Simulation summary

At the Boltzmann equation in r2SCAN level, Zn2TeS in I-42d (temperature: 300) shows an orientation-averaged phonon thermal conductivity at 300 K from r²SCAN Boltzmann transport calculations of 14.31 W/m-K, a minimum over directions of the r2SCAN lattice thermal conductivity (LTC) at 300 K of 14.2 W/m-K, a ratio of largest to smallest principal lattice thermal conductivity at 300 K from the phonon Boltzmann equation at the r²SCAN level of 1.02, a mean relative phonon linewidth at 300 K (BTE, r2SCAN) of 1.53 % and a proportion of κ_L due to wave-like phonon tunnelling at 300 K (Boltzmann equation, r2SCAN) of 0.95 %.